First-principles data

clean (110)-oriented NiAl surface, surface Al atom (bonded to 6 Ni and 4 Al, and to B of the adsorbate; level with the adsorbate-free surface's top heavy atom; one of 2 alike) beside reacted B2H6 (split into B2H5 (on Al and Ni) and H (on Ni)), coverage 1.08 per nm²
functional: RPBE ΔSCF on r²SCAN+rVV10 geometries
remark: its lab check passed, but had no case like this; other products may be lower
core-level Al 2p3/2 binding-energy shift (relative to the substrate's own line): 0.25 eV

F-covered AlN(0001) (3 F per 4 topmost Al), surface Al atom (bonded to 3 N, and to Cl of the adsorbate; 1.8 Å below the adsorbate-free surface's top heavy atom) beside reacted SiCl4 (split into Cl3Si (on F) and Cl (on Al)), coverage 1.00 per nm²
functional: HSE06 ΔSCF on r²SCAN+rVV10 geometries
remark: its lab check passed, but had no case like this; the slab has an unscreened polarization field; the slab's own field lowers the top's lines by roughly 0.55 eV against the substrate's; other products may be lower
core-level Al 2p3/2 binding-energy shift (relative to the substrate's own line): 0.60 eV